DFT results

Cs3VO(CO3)(O2)2 (space group Cm) by r²SCAN → calculated Eg 2.64 eV
BaBe2Si2O7 (space group C2) by HSE → calculated Eg 7.54 eV
EuNbO2N (space group Pmc21) by r²SCAN → calculated Eg 0.00 eV
KEuCu2Te4 (space group P4mm) by r2SCAN+rVV10 → calculated Eg 0.00 eV